* rhombohedral BiCsSSe [R3m], +0.8% biaxial strain in the (0001) plane: PET-OMat-S (machine-learned potential) atomic volume 33 A^3/atom
* triclinic C2Cl16Si6 [P-1], at 1.5 GPa: rVV10 (remark: without LO-TO splitting) maximum zone-center phonon frequency (no LO-TO splitting) 839 cm⁻¹